Task: estimate the BEEF-vdW result for Ti5Si (10-10) (R32) (5.7 Å thick) (remark: doubtful: it includes the strain energy of another functional's geometry).
Answer: surface energy 2.11 J/m²

Task: estimate the MACE-MPA-0 (machine-learned potential) result for a neutral O vacancy (next to 1 Cd, 3 Mg and 2 Zn) in Mg2CdZnO4 (P4/mmm) (32-atom cell, from the pure elements).
Answer: formation energy 4.73 eV

Task: estimate the r2SCAN result for pyrite-type GeN2 (110) (8.3 Å thick).
Answer: work function 5.15 eV

Task: estimate the vdW-DF-cx result for MgLa2Y (100) (I-4m2) (4.9 Å thick).
Answer: work function 1.95 eV

Q: What does PBEsol give for La2Pd4AgGa3 (P-4m2) (remark: doubtful: the k-mesh, or the interpolation on it, may be too coarse)?
A: The lattice constant a is 4.073 Å and the lattice constant c is 11.58 Å.

Q: What does LDA give for CuClI (100) (P-1) (16.2 Å thick) (remark: doubtful: it includes the strain energy of another functional's geometry)?
A: The surface energy is 0.36 J/m².

Q: What does PBEsol give for a neutral Cr vacancy (site 2 of 2) in NbMoCr2C2 (P4mm) (24-atom cell, from the pure elements)?
A: The formation energy is 2.43 eV.

Task: estimate the r2SCAN result for Sn substituting for Al in CoPtNiAl (Cm) (1 in 9).
Answer: density of states within about 0.4 eV of the Fermi level 0.776 states/eV per atom, spin polarisation near the Fermi level -47.42 %, net spin moment of the cell 21.94 μB and largest spin moment on one atom 1.787 μB

Q: What does r2SCAN give for Cu3Au-type PtCu3?
A: The lattice constant a is 3.687 Å.
As measured, PtCu3 (Pm-3m) has a = 3.682 Å (ordered Cu3Au type).

Task: estimate the PBEsol result for Sr6SiSn2 (P-62m).
Answer: lowest optical phonon at the zone centre (negative if imaginary) 55.42 cm⁻¹

Task: estimate the LDA result for neutral platinum on the aluminum site (Pt_{Al}) (next to 1 Cu and 3 Pt) in PtCuAl4 (C2/m) (supercell of 36 atoms).
Answer: density of states within about 0.4 eV of the Fermi level 0.357 states/eV per atom

Q: What does r2SCAN give for iridium on the ruthenium site (Ir_{Ru}) in FeSi-type ruthenium monosilicide (1 of 16 replaced)?
A: The lattice constant a is 4.710 Å, the mean distance from the doped site to its 13 nearest neighbours is 2.709 Å and the change in volume per atom is 0.298 %.